Computed values

When Ta3Cr3C in Fd-3m is calculated with DFT (r2SCAN), the Fermi-level density of states is 0.14 per eV per atom.
We ran DFT (r2SCAN) on intermetallic Ag2ZrAl in Fm-3m and found that its shear modulus of elasticity is 27.1 GPa, its elastic modulus is 75.8 GPa, its Poisson's ratio ν is 0.40, its mass per unit volume is 7.72 g/cm^3, its bulk modulus (K) is 124 GPa and its elastic anisotropy (universal index) is 7.3.
When Mn5Ge3Br16 in Cm is calculated with r2SCAN+U+rVV10, the average Bader volume per Mn atom is 12.4 Å3, the average Bader volume per Ge atom is 17.2 Å3 and the average Bader volume per Br atom is 34.5 Å3.
We ran r2SCAN+U on La3Fe4CmO12 in Pm and found that its Cm 6d orbital occupancy per atom is 1.2, its occupied Cm 6d band center relative to the VBM is -3.07 eV, its Cm 5f orbital occupancy per atom is 7.1, its occupied Cm 5f band center relative to the VBM is -1.03 eV, its O 2p electron count per atom (filled states) is 5.0 and its O 2p-band center vs. VBM (occupied states) is -2.51 eV.
When Zr3C in R-3m is calculated with DFT (r2SCAN), the average Bader volume per Zr atom is 20.4 Å3 and the average Bader volume per C atom is 14.3 Å3.
We ran DFT (r2SCAN) on LaYC3 in I213 and found that its imaginary part of the dielectric constant due to interband transitions at 0.5 eV is 59, its imaginary part of the dielectric constant due to interband transitions at 0.75 eV is 50, its imaginary part of the dielectric constant due to interband transitions at 1 eV is 41, its imaginary part of the dielectric constant due to interband transitions at 1.25 eV is 35, its imaginary part of the dielectric constant due to interband transitions at 1.5 eV is 18 and its imaginary part of the dielectric constant due to interband transitions at 2 eV is 5.9.
When the lead zinc cobalt fluoride PbZnCoF6 in P-31c is calculated with r2SCAN+U, the closest Zn–F contact distance is 2.03 Å, the closest Co–F contact distance is 2.04 Å and the closest Pb–F contact distance is 2.47 Å.
We ran DFT (r2SCAN) on LaMgPdZn2 in Imm2 and found that its unscreened Drude plasma frequency ħω_p is 5.27 eV, its minimum unscreened plasma energy over polarizations is 4.88 eV, its lowest bulk plasmon energy is 11.53 eV, its LSPR quality factor −ε′/ε″ (λ = 633 nm) is 0.50, its fraction of incident sunlight absorbed by an opaque specimen is 31 % and its luminous transmittance T_lum for a 10 nm thin film is 30 %.